[r²SCAN ΔSCF] InGaZnO4 in the amorphous phase, O atom (of those within 4 Å) whose 1s level changes most at interstitial H (charge -1) (remark: not checked against measurements; a learned potential made the glass; without the cell's charged background, about 0.2 eV higher per unit of positive charge; some sites aren't minima in HSE06; some sites include a lasting rearrangement of the glass; most sites probably have a lower form): mean shift in O 1s core-electron binding energy (ΔCEBE) across 63 sites, measured from the oxygen average in the defect-free film = -0.31 eV, O 1s BE shift vs. the defect-free film's O mean (lowest of 63 sites) = -1.22 eV, O 1s binding energy minus its mean over O atoms in the defect-free film, highest of 63 sites = 0.81 eV, average O 1s BE shift for the 3 sites with 2 Ga and 1 Zn nearest neighbors (vs. the O mean in the defect-free film) = -0.31 eV, average O 1s BE shift for the 4 sites with 1 Ga and 2 Zn nearest neighbors (vs. the O mean in the defect-free film) = -0.43 eV, average O 1s BE shift for the 8 sites with 2 In and 1 Ga nearest neighbors (vs. the O mean in the defect-free film) = -0.61 eV
[PBEsol ΔSCF on r²SCAN+rVV10 geometries] a-SiO2 (4.1 Si-CH3/nm²), O atom (in a molecule with no bond to the surface; bonded to C and Si; one of 3 alike) of intact adsorbed (3-aminopropyl)triethoxysilane, areal coverage of 0.69 per square nanometer (remark: not checked against measurements; one small patch, and a learned potential made the glass): core-level O 1s binding-energy shift (relative to O bonded to C and Si in gaseous APTES) = -0.35 eV
[HSE06 ΔSCF on r²SCAN geometries] monoclinic ZrO2 (P21/c), interstitial N, charge -1, on the O site with 3 Zr at 2.05 to 2.16 Å, atom: O with 1 N at 1.49 Å and 3 Zr at 2.21 to 2.28 Å, 1.5 Å from the defect (remark: such values missed their lab check): ΔE_B(O 1s) relative to the same site in the perfect lattice = 1.41 eV, O 1s BE shift referenced to the mean over O sites in the pristine host = 1.16 eV